First-principles data

WC predicts that Hf3TiN4 [Pm-3m] (+2.4% uniaxial strain along [111]) has a calculated electronic band gap of 0.00 eV.